First-principles data

| formula | symmetry | method | result |
|---|---|---|---|
| monoclinic CaLaCrTaO6 | Pc, monoclinic | r2SCAN+U | largest sphere-integrated spin magnetic moment 3.05 Bohr magnetons; altermagnetic stabilisation energy, min E_other − min EAM -4.3 meV per magnetic atom |
| Cs3BiPu2Te6 | C2/m | r2SCAN+rVV10 | largest sphere-integrated spin magnetic moment 4.97 Bohr magnetons |
| monoclinic Ba3Ti2MoO9 | C2/m, monoclinic | r2SCAN+U | largest sphere-integrated spin magnetic moment 1.04 Bohr magnetons |
| Ag2CoScF7 | Imma | r2SCAN+U | largest sphere-integrated spin magnetic moment 2.62 Bohr magnetons; avg. spin splitting (VBM − 1 eV to VBM) 0.010 eV; average spin splitting within 1 eV above the conduction band minimum 0.00 eV; altermagnetic stabilisation energy, min E_other − min EAM 0.0 meV per magnetic atom |